RuRhPtAl3 [Amm2], (010) surface, 6.2 Å film; r2SCAN+SOC; electronic density of states near the Fermi level (within about 0.2 eV) 0.446 states/eV per atom
IrAlO4 [Cmmm]; r2SCAN meta-GGA; electronic density of states near the Fermi level (within about 0.2 eV) 0.390 states/eV per atom
AgSn5Sb4 [No. 139]; DFT (PBEsol); electronic density of states near the Fermi level (within about 0.2 eV) 0.545 states/eV per atom
IrNi2 [I4/mmm], (001) surface, 10.3 Å film; HSE12; electronic density of states near the Fermi level (within about 0.2 eV) 0.875 states/eV per atom
FeCo3Ni2 [No. 12]; HSE06 hybrid DFT; electronic density of states near the Fermi level (within about 0.2 eV) 0.373 states/eV per atom; spin polarization near the Fermi level -41.51 %; highest spin magnetic moment among all atomic sites 3.190 Bohr magnetons
Y4PdCu2Zn [No. 166], (11-20) slab, film thickness 9.8 Å; HSE06 hybrid DFT; electronic density of states near the Fermi level (within about 0.2 eV) 0.699 states/eV per atom
MnFe3Ni [No. 160], (11-20) slab, film thickness 4.8 Å; DFT (PBEsol) (remark: doubtful); electronic density of states near the Fermi level (within about 0.2 eV) 1.161 states/eV per atom; spin polarization near the Fermi level -29.46 %; highest spin magnetic moment among all atomic sites 3.030 Bohr magnetons
Zr3NbC2N2 [No. 166], (11-20) slab, film thickness 6.4 Å; r2SCAN+SOC; electronic density of states near the Fermi level (within about 0.2 eV) 0.450 states/eV per atom
Mg4Pd5Au [No. 123], (110) slab, film thickness 9.1 Å; SG4 (remark: doubtful); electronic density of states near the Fermi level (within about 0.2 eV) 0.377 states/eV per atom
Ni5Si [No. 65]; AM05; electronic density of states near the Fermi level (within about 0.2 eV) 1.266 states/eV per atom; spin polarization near the Fermi level -9.91 %; highest spin magnetic moment among all atomic sites 0.067 Bohr magnetons
PrPd2Si2 [I4/mmm]; SCAN+rVV10 (remark: not the ground state); electronic density of states near the Fermi level (within about 0.2 eV) 0.653 states/eV per atom; spin polarization near the Fermi level 13.21 %; highest spin magnetic moment among all atomic sites 1.927 Bohr magnetons
ScZr5Zn4 [No. 123], (110) slab, film thickness 9.2 Å; r2SCAN meta-GGA; electronic density of states near the Fermi level (within about 0.2 eV) 0.951 states/eV per atom
TiSi2-type titanium digermanide, (001) slab, film thickness 6.5 Å; r2SCAN+rVV10; electronic density of states near the Fermi level (within about 0.2 eV) 0.971 states/eV per atom
In2Te [C2/m], (001) surface, 12.6 Å film; DFT (PBEsol); electronic density of states near the Fermi level (within about 0.2 eV) 0.250 states/eV per atom
Mg2InN [No. 194], (11-20) slab, film thickness 6.4 Å; DFT (PBEsol) (remark: doubtful: the cells may differ in a second way, such as a distortion that only some of them made, so their differences needn't come from the stated change); electronic density of states near the Fermi level (within about 0.2 eV) 0.260 states/eV per atom
PtNi3 [No. 139]; PBEsol+SOC; electronic density of states near the Fermi level (within about 0.2 eV) 1.631 states/eV per atom; highest spin magnetic moment among all atomic sites 0.677 Bohr magnetons; maximum absolute site-resolved orbital moment m_orb 0.102 Bohr magnetons